Calculated properties

PBEsol+DMFT run on AgNiP in F-43m finished: highest long-lived on-site d-electron moment in the paramagnetic (PM) phase = 0.121 μB, maximum short-time (τ = 0) d-shell moment = 1.011 μB, effective mass enhancement = 1.422